r2SCAN predicts that Nb2CrRu (P4/mmm) has a DOS at E_F of 0.34 per eV per atom. r2SCAN predicts that Sc2Rh5SnSi2 (P4/mbm) has a ρλ along the worst axis of 52.8 ×10⁻¹⁶ Ω m². r2SCAN predicts that ScZr2Ni4Si4 (Immm) has a volume-normalised absorption cross-section of a small spherical particle in water over 400–700 nm of 13 μm²/μm³ and a volume-normalised absorption cross-section of a small spherical particle in water over 700–1350 nm of 4.1 μm²/μm³. r2SCAN gives Ca2Ir4Ga3Ge (P-4m2) (remark: metallic, and in good metals electrons carry most of the heat) a bulk/shear modulus ratio of 4.09, a longitudinal wave speed c_L of 4.15 km s⁻¹, a transverse sound velocity of 1.78 km s⁻¹, an average sound velocity of 2.01 km s⁻¹, a Debye temperature of 228 K and a κ_L,min of 0.62 W/(m·K). r2SCAN+rVV10 gives La8Sn3Te4S (R-3m) a 5d-projected local density of states at the Fermi level per eV per lanthanum atom of 0.48, a 4f-projected local density of states at the Fermi level per eV per lanthanum atom of 0.077, a 5s-projected local density of states at the Fermi level per eV per tin atom of 0.001, a 5p-projected local density of states at the Fermi level per eV per tin atom of 0.15, a 5s-projected local density of states at the Fermi level per eV per tellurium atom of 0.002 and a 5p-projected local density of states at the Fermi level per eV per tellurium atom of 0.059. r2SCAN gives Ba6Y2Al4O15 (P2/c) a V/N of 16 A^3/atom. r2SCAN predicts that Y3Ag4In2 (C2/m) has a ρλ along the worst axis of 25.2 ×10⁻¹⁶ Ω m². r2SCAN gives PuMgRuRh (F-43m) a DOS at the Fermi level (SOC included) of 1.24 per eV per atom. r2SCAN predicts that MgTaPt6 (P4/mmm) has a stiffness coefficient c11 of 342 GPa, a stiffness coefficient c12 of 185 GPa, a stiffness coefficient c13 of 188 GPa, a stiffness coefficient c33 of 334 GPa, a stiffness coefficient c44 of 128 GPa and a stiffness coefficient c66 of 128 GPa. r2SCAN+rVV10 gives LiTmIn2Cl6 (P21/c) an E_f of -1.9 eV atom⁻¹. r2SCAN gives Pd3Zn2Al (Cmmm) a L* of 81, an a* of 7, a b* value of 20 and a CIELAB chroma C* of 21. HSE06 gives SrBi3O4Cl3 (I4mm) a calculated E_g^dir of 2.20 eV, a calculated band gap with SOC of 1.55 eV and a calculated smallest same-k valence-to-conduction gap with SOC of 1.95 eV. r2SCAN predicts that ScNbIr2Sb2 (Pmn21) has a ΔE_hull of 0.0 meV per atom, a cohesive energy E_c of 5.88 eV atom⁻¹, a mass per unit volume of 10.42 g/cm^3 and a formation energy per atom including spin-orbit coupling of -0.904 eV atom⁻¹. r2SCAN+rVV10 predicts that CaMg2Cl6·12H2O (R-3) has an energy separation ΔE to the next valence band of 0.00 eV. r2SCAN gives Ge(SO4)2 (R3) a rigidity modulus of 36.5 GPa, a Young's modulus of 92.7 GPa, a Poisson's ratio (μ) of 0.27, a mass per unit volume of 3.30 g/cm^3, a bulk modulus of elasticity of 66.1 GPa and a universal anisotropy of 0.24. As measured, Ge(SO4)2 (phase not stated) has a density of 3.92 g/cm³. r2SCAN gives Ba2Pt6GaAl (R-3m) an avg. Bader vol. (Ba) of 25.9 Å^3, an avg. Bader vol. (Pt) of 24.7 Å^3, an avg. Bader vol. (Ga) of 12.2 Å^3 and an avg. Bader vol. (Al) of 6.4 Å^3.